Calculated properties

vdW-DF3-opt2 gives InCuZr (space group P63mc) a calculated band gap of 0.0 eV. HSE06 hybrid DFT predicts that AlB5N6 (space group P3m1) has a calculated band gap of 4.9 eV.